Computed values

When the (110) monoclinic Mo6Fe3NiN2 surface (P21) is calculated with PET-MAD, on structures that it relaxed and DFT didn't (remark: on the FeNi side of (110), with the saddle 0.52 eV below the gas), the NH3 dissociation barrier starting from the gas-phase molecule, with energies and relaxed structures from a machine-learned interatomic potential is 0.00 eV.
We ran PET-MAD, on structures that it relaxed and DFT didn't on the (001) surface of LaGe (Pnma) (remark: on (001), with the saddle 0.31 eV below the gas) and found that its NH3 dissociation barrier starting from the gas-phase molecule, with energies and relaxed structures from a machine-learned interatomic potential is 0.00 eV.
When the (10-12) trigonal CaLaNi2Si2 surface (P-3m1) is calculated with PET-MAD, on structures that it relaxed and DFT didn't (remark: on (10−12), with the saddle 0.05 eV below the gas), the NH3 dissociation barrier starting from the gas-phase molecule, with energies and relaxed structures from a machine-learned interatomic potential is 0.00 eV.
When the (100) orthorhombic MnCo5Al6 surface (Cmmm) is calculated with PET-MAD, on structures that it relaxed and DFT didn't (remark: on (100), with the saddle 0.15 eV below the gas), the NH3 dissociation barrier starting from the gas-phase molecule, with energies and relaxed structures from a machine-learned interatomic potential is 0.00 eV.
When the (11-20) trigonal ordered Mg0.2Zn0.8O surface (P3m1) is calculated with PET-MAD, on structures that it relaxed and DFT didn't (remark: on (11−20), with the saddle 0.70 eV below the gas), the NH3 dissociation barrier starting from the gas-phase molecule, with energies and relaxed structures from a machine-learned interatomic potential is 0.00 eV.